Calculated properties

[HSE12] ZrMoZn4 (space group F-43m) (remark: doubtful: the average over energy may be far from the value at the Fermi level itself, and can even change the other way): density of states within about 0.4 eV of the Fermi level = 0.334 states/eV per atom
[PBEsol+DMFT] tetragonal CrRh2Sn (space group P4/mmm, No. 123): largest lasting moment of a d shell in the paramagnet = 3.757 μB, largest instantaneous moment of a d shell = 3.944 μB